Calculated properties

Calculations on Ta2O9Te2 (P21/c) with derived from HSE06, and from the Bethe-Salpeter equation (on r2SCAN's bands, from G0W0's gap), with any spin-orbit correction yield a photon energy of the first bright exciton, with its try's spin-orbit shift of 4.55 eV.
Calculations on Sc4Sb3Te (Pm-3m) with r2SCAN+rVV10 yield a density of 5.57 g/cm³, an energy above competing phases of 12 meV/atom, a cohesive energy of 4.67 eV/atom and a states at Fermi level of 0.27 per eV per atom.
Calculations on Zn3Al2Te6 (R3) with AMSET without the carriers' screening of phonons (r2SCAN's bands fitted to HSE06's, with spin-orbit coupling) yield a Seebeck coefficient with 10¹⁹ electrons per cm³ at 900 K by AMSET of -551 μV/K, a rate at which polar phonons scatter electrons in the pure crystal at 900 K of 164.4 per ps, a share of polar phonons in the pure crystal's scattering of electrons at 900 K of 84 % and a conductivity with 10¹⁹ electrons per cm³ at 900 K by AMSET of 20 S/cm.
With r²SCAN, we obtain for MnBaPF (P4/nmm) a calculated band gap of 1.23 eV.
With an optimally tuned hybrid with spin-orbit coupling, we obtain for Cu3PS4 (Pmn21) a calculated band gap of 2.35 eV.
Calculations on clinoenstatite (magnesium metasilicate) (P21/c) with r²SCAN yield a lattice thermal conductivity along a at 300 K by the Boltzmann equation in r2SCAN of 8.28 W/(m K), a lattice thermal conductivity along b at 300 K by the Boltzmann equation in r2SCAN of 7.95 W/(m K), a lattice thermal conductivity along c at 300 K by the Boltzmann equation in r2SCAN of 11.31 W/(m K), a free path beyond which half of the heat is carried at 300 K by the Boltzmann equation in r2SCAN of 39.3 nm, a mean lattice thermal conductivity with one isotope of each element at 300 K by the Boltzmann equation in r2SCAN of 8.96 W/(m K) and a share of the heat-carrying phonons' scattering that is by four-phonon collisions at 300 K by the Boltzmann equation in r2SCAN of 5.9 %. In the lab, MgSiO3 (enstatite, Pbca) shows a thermal conductivity of 4.47 W/(m K) (293 K) and a thermal conductivity of 4.34 W/(m K) (293 K).
With r²SCAN, we obtain for the (010) face of scandium digermanide (ScGe2) (Cmmm) a surface energy of 0.38 J/m².
Calculations on chalcopyrite BeSiAs2 with evGW0 yield a calculated band gap of 1.96 eV.
With r²SCAN, we obtain for LaSrNaF6 (P3) a volume of 14.1 Å³ per atom.
With HSE06, we obtain for SiSb (C2/m) a calculated least direct gap of 1.27 eV.
Calculations on pyrochlore Mn2Y2O7 with r²SCAN (remark: without scattering by spins) yield a lattice thermal conductivity along a at 300 K by the Boltzmann equation in r2SCAN of 5.23 W/(m K), a lattice thermal conductivity along b at 300 K by the Boltzmann equation in r2SCAN of 5.23 W/(m K), a lattice thermal conductivity along c at 300 K by the Boltzmann equation in r2SCAN of 5.23 W/(m K), a mean lattice thermal conductivity with one isotope of each element at 300 K by the Boltzmann equation in r2SCAN of 5.24 W/(m K) and a lattice thermal conductivity in its best direction at 300 K by the Boltzmann equation in r2SCAN of 5.23 W/(m K).
With r2SCANh, we obtain for Th2Se5 (Pbcn) a calculated band gap of 1.56 eV.
Calculations on Rh4GeAs3 (Pm) with anisotropic Eliashberg theory in r2SCAN yield a superconducting temperature by anisotropic Eliashberg theory in r2SCAN of 2.2 K.
With r²SCAN, we obtain for BiO2 (C2/c) a density of 9.34 g/cm³, an energy above competing phases of -1 meV/atom and a cohesive energy of 3.75 eV/atom.
With HSE06, we obtain for EuY2O4 (Fd-3m) a calculated band gap of 2.15 eV.
With r2SCAN+rVV10, we obtain for the (101) face of Co7Fe3 (C2/m) a surface energy of 2.86 J/m².
Calculations on In5SnSb3Te (P1) with Boltzmann equation in the hybrid HSE06 (remark: k-mesh untested) yield a ratio of the best direction's lattice thermal conductivity to the worst's at 300 K by the Boltzmann equation in HSE06 of 1.02, a lattice thermal conductivity in its worst direction at 300 K by the Boltzmann equation in HSE06 of 5.88 W/(m K) and a mean lattice thermal conductivity in HSE06 at 300 K of 5.94 W/(m K).
With r²SCAN, we obtain for manganese selenogallate (MnGa2Se4) (I-42m) a density of 4.85 g/cm³, an energy above competing phases of 13 meV/atom and a cohesive energy of 3.49 eV/atom.
Calculations on Be4Te3Se (I-42m) (temperature: 900, bands: hse06, carriers: electrons, doping: 19) with AMSET without the carriers' screening of phonons (r2SCAN's bands fitted to HSE06's, with spin-orbit coupling) yield a mobility of electrons at 900 K by AMSET of 62 cm²/(V s), a mobility of electrons at 900 K by AMSET along the second-best axis of 62 cm²/(V s), a share of polar phonons in the pure crystal's scattering of electrons at 900 K of 88 %, a rate at which polar phonons scatter electrons in the pure crystal at 900 K of 63.4 per ps, a mobility with 10¹⁹ electrons per cm³ at 900 K by AMSET of 44 cm²/(V s) and a conductivity with 10¹⁹ electrons per cm³ at 900 K by AMSET of 71 S/cm.
Calculations on γ-YPS (P21/c) with HSE06, with r2SCAN's spin-orbit correction yield a calculated band gap in the photodiode of 6.73 eV.
Calculations on NaIrP (P4/nmm) with r²SCAN yield a volume of 17.7 Å³ per atom.
With r²SCAN, we obtain for Pt3SrO6 (Cmmm) a density of 10.33 g/cm³, an energy above competing phases of 27 meV/atom and a cohesive energy of 4.76 eV/atom.
With r2SCAN+rVV10, we obtain for MnP-type zirconium monotelluride a calculated band gap of 0.00 eV.
With HSE06 with spin-orbit coupling where it matters, averaged at 300 K, over all directions, we obtain for SbAsSe3 (Pnma) a mean hole mass in HSE06 of 0.47 mₑ.